Si self-diffusion along the Σ7 (321)[-111] symmetric tilt grain boundary in diamond-cubic Si, charge 0 by HSE06 (remark: not checked against measurements) => migration barrier of the Si vacancy (along [-111]) 2.64 eV, migration barrier of the Si vacancy (along [1-45]) 2.64 eV, migration barrier of the Si self-interstitial (along [-111]) 1.39 eV, migration barrier of the Si self-interstitial (along [1-45]) 1.58 eV